Calculated properties

RPBE//rev-vdW-DF2 gives Si₃H₈ adsorbed on the Si-terminated TaSi₂(101̄2) surface precovered with 11.8 Si atoms/nm² (in-plane cell area 1.53 nm²) (remark: the same calculation in rev-vdW-DF2 missed its lab check on clean surfaces; an adsorbed state may be short-lived; it may split as it lands; the clean surface was searched harder than the layer; it binds differently on the clean surface) an adsorption energy penalty vs. the clean surface (positive = weaker binding) of 0.53 eV.

r2SCAN with semicore states gives an O atom (bonded to 3 Ga at 1.84 to 1.88 Å) in amorphous Ga-Zn-O with Ga:Zn = 5:1 (defect-free quenched configuration #7) (remark: such values missed their lab check; a learned potential made the glass) an electric quadrupole coupling constant C_Q of the O-17 nucleus of 5.47 MHz.

transition-state theory with Eckart tunneling on ωB97M-V//ωB97X-D3(BJ) gives the reaction of Sn(CH₃)₃I with HI to form Sn(CH₃)₂I₂ and CH₄ in the gas phase (remark: this method missed its lab check on rates) a log₁₀ reaction probability per collision (100 °C, high-pressure limit) of -16.3, a log₁₀ reaction probability per collision (200 °C, high-pressure limit) of -13.8, a log₁₀ reaction probability per collision (300 °C, high-pressure limit) of -12.2 and a log₁₀ reaction probability per collision (400 °C, high-pressure limit) of -11.0.

PBEsol on r2SCAN+rVV10 geometries predicts that a freestanding ZrO₂ membrane with (101) faces and 6 cation layers, derived from the tetragonal P42/nmc polymorph (orientation given for a 3.6 × 3.6 × 5.2 Å bulk cell, uncapped, neodymium doping in the second cation plane, 2 Nd in place of Zr with 1 oxygen vacancy per 45 Å² cell) (remark: not checked against measurements) has a Nd doping energy relative to hexagonal Nd₂O₃ as reactant and monoclinic ZrO₂ as product of -0.556 eV per Nd and an E_vac offset change vs. undoped film (dopant-side face − far face) of -1.11 eV.

PBEsol gives the TiC(100)-supported Re_5 cluster (bare support) (minimum-energy configuration found, non-reacted with the surface) (remark: the same calculation in r2SCAN+rVV10 missed its lab check) an energy gain per atom on clustering of isolated adatoms (positive if clustering is favourable) of 1.38 eV, a ΔE for detaching one adatom to infinite separation on the surface of 1.00 eV, a formation energy per atom relative to the bulk metal of 1.89 eV, an energy released per atom on forming the adsorbed cluster from free gas-phase atoms (positive if exothermic) of 6.89 eV and an E_frag (3 + 2 atoms, fragments adsorbed) of 3.90 eV.

r2SCAN+rVV10 predicts that P21/c Hf₀.₂₅Zr₀.₇₅O₂ with 6.25% of the cations replaced by Ga, charge-balanced by O vacancies at 1.56% site concentration (zero external stress, random alloy modelled by one Zr₂₃Hf₇Ga₂O₆₃ SQS) has an ECN of O of 3.4 and an average first-shell bond length of O of 2.124 angstrom.

DLPNO-CCSD(T)/CBS//B3LYP-D4 plus ωB97M-V/SMD solvation predicts that the oxidation of the Si-Si bond in the silicon cluster model SiH(OH)₂-SiH₃ by aqueous H₂O₂/NH₃ (multi-step oxidation pathway, 3 extra explicit waters, 1 mol L⁻¹ pre-associated etchant) (remark: this method missed its lab check) has a Gibbs free energy of the reactant complex relative to the separated reactants at 25 °C of 23.8 kJ/mol, a Gibbs free energy of the first transition state (Si-O bond formation) relative to the separated reactants at 25 °C of 49.3 kJ/mol, a ΔGIM relative to the sum of the isolated reactants (adduct intermediate, T = 25 °C) of 33.7 kJ/mol, a free energy of the second transition state (formation of the Si-O bond, cleavage of the Si-Si and O-O bonds and 2 hydrogen transfers) with respect to the isolated reactants at 25 °C of 42.8 kJ/mol and a Gibbs free energy of the product complex relative to the separated reactants at 25 °C of -539.5 kJ/mol.

optB86b-vdW on r2SCAN geometries predicts that Fe on Ru's site in RuTi [Pm-3m] (rich limits set by the pure elements or spontaneous vacancies, ignoring other compounds) (remark: not checked against measurements) has a dissolution energy of Fe from bulk Fe (Ru-rich) of 0.70 eV and a dissolution energy of Fe from bulk Fe (Ti-rich) of -0.82 eV.

HSE06//r2SCAN+rVV10 gives Au adatom on monolayer WSe₂, biaxial tensile strain ε = 1.5%, single-adatom limit (remark: the same calculation in r2SCAN+rVV10 missed its lab check on barriers) a hopping diffusion barrier E_hop along the lowest-barrier direction of 0.006 eV.

HSE06 ΔSCF on r2SCAN+rVV10 geometries gives a surface O atom (bonded to H and 3 Mg, and to In of the adsorbate; donating 2 H bonds to O; 0.2 Å above the adsorbate-free surface's top heavy atom) beside intact adsorbed InMe3 on hydroxylated MgO(111) (13.1 bridging OH/nm²) (θ = 1.09 nm⁻²) (remark: its lab check passed, but had no case like this) a binding energy Eb of the oxygen 1s level with respect to the vacuum level of the surface without adsorbates (calibrated to one measured line) of 534.23 eV and an O 1s core-level shift with respect to the substrate line of 2.15 eV.

HSE06 gives a carbon interstitial defect (Cᵢ) in monoclinic ZrO₂ (total spin moment of 1 μB in the -1 charge state and 0 μB in the -2 charge state, with a metastable structure in the -1 charge state) (remark: one charge is never the lowest (negative U); such barriers missed their lab check, and real ones can be far lower) an Eb,n (classical, CC diagram, q = -1 before capture) of 0.24 eV and a Marcus barrier for electron capture in charge state -1 of 0.22 eV.

transition-state theory on HSE06-D3(BJ)//r2SCAN+rVV10 with a CCSD(T) cluster correction gives the etch step (*O)SiF3 + HCl(g) → *OH + SiClF3(g) (HCl breaking the last Si-O back bond; once the site has reacted with 2 HF) on amorphous SiO₂ with an areal fluorine density of 4.1 atoms/nm² (at the Si atom initially coordinated to three F at 1.56, 1.57 and 1.57 Å and one O at 1.60 Å, breaking the 1.60 Å bond, 1.45 nm² supercell) (remark: r2SCAN+rVV10 missed its lab check on barriers; one patch of a glass that a learned potential made; one site of one small amorphous model; the surface is metastable, as it has a lower form) a common logarithm of the rate in s⁻¹ per empty site for crossing the barrier from the gas at 1 Torr and 25 °C of -23.3, a common logarithm of the rate in s⁻¹ per empty site for crossing the barrier from the gas at 1 Torr and 250 °C of -12.5, a common logarithm of the rate in s⁻¹ per empty site for crossing the barrier from the gas at 1 Torr and 600 °C of -6.6, a log10 of the rate constant in s⁻¹ for reaction from the adsorbed state at 25 °C of -16.1 and a log10 of the rate constant in s⁻¹ for reaction from the adsorbed state at 250 °C of -4.1.

RPBE on rescaled r2SCAN geometries gives a chlorine interstitial defect (Clᵢ) in Ni₃Si [Pm3̄m] (in equilibrium with Cl₂ at 1 bar, compound phases excluded) (remark: not checked against measurements; the small cell strains the interstitial, raising its energy) a base-10 logarithm of the solid solubility of chlorine at 100 °C in atoms per matrix atom of -87.6, a base-10 logarithm of the solid solubility of chlorine at 400 °C in atoms per matrix atom of -50.3 and a base-10 logarithm of the solid solubility of chlorine at 800 °C in atoms per matrix atom of -32.9.

r2SCAN+rVV10 predicts that the band of the O-H stretch of hydrogen-bonded OH bonded to two Al and Hf (one mode per cell) at the reacting site after the step O-H* + O-Hf(OH)3* → (O)2Hf(OH)2* + H2O (earlier: HfCl4 binds at O-H and loses Cl as HCl, then H2O replaces the grafted group's Cl with OH, releasing HCl (three times)) on surface-hydroxylated α-Al₂O₃(0001) with bridge-bonded OH at an areal density of 15.3 nm⁻² (in-plane cell area of 1.4 nm²) (remark: the product may have lower forms) has a mean bond distance of the stretching bonds of 0.980 angstrom, a bond-projected interatomic force constant in Cartesian coordinates of 41.1 eV/Å² and a H-bond length d(H···O) of 2.07 angstrom.

r2SCAN gives interstitial Ag in amorphous Zr₂Al₂O₇ (defect charge +1, energetically preferred site of each cell, arithmetic mean over cells) (remark: this method missed its lab check; a learned potential made the glass) a nearest-neighbor distance of Ag of 2.25 angstrom.

HISS predicts that Fe on In's site with added H near the interface of amorphous HfO2 on amorphous In2O3 (3.0 Å into the amorphous In2O3 from interface 1) (remark: one site in one model; shallow levels aren't counted; includes a wider rearrangement of the stack; a more oxidized form may be more stable) has a stable charge state at the VBM of amorphous In₂O₃ of 4 e and a stable charge state with the Fermi level at the conduction band minimum of a-In₂O₃ of 1 e.